Formula  Symmetry  Theory  Remark  Result
FeCo3Ni2  Cmmm, no. 65  DFT (LDA)  doubtful: it includes the strain energy of another functional's geometry  formation energy per atom 0.04 eV/atom
CuAgSb2O4  Pmn21, no. 31  B3LYP  doubtful  calculated min. direct gap 1.702 eV